First-principles data

Crystal  Space group  System  Theory  Lowest zone-center optical phonon frequency (negative if imaginary) [cm-1]
InBPSb  R3m, no. 160  -  PET-OMat-S (machine-learned potential)  71.70
ordered YAl0.5In0.5N2  Cm, no. 8  -  PET-OMAD-S+D3(BJ) (machine-learned potential)  93.24
ordered W0.5Mo0.5SSe  -  free-standing 2D crystal, strained +1.6% along both in-plane axes  Stillinger-Weber (force field)  74.15
ordered Al0.75In0.25  I4/mmm, no. 139  biaxially strained by -2% in the (001) plane  PET-OMat-S (machine-learned potential)  112.1
3C-carborundum  F-43m, no. 216  uniaxial [110] strain of -1.5%  Vashishta (force field)  896.3
ordered Sc0.8Al0.2N  R-3m, no. 166  -  PET-MAD-S 1.6 (machine-learned potential)  134.4
BiCuSeO  P4/nmm, no. 129  2.5 GPa  GGA-PBEsol  59.90
Cu3Au-type HfRh3  -  -3.6% equibiaxial strain in (001), other strain components zero  GGA-PBEsol  153.2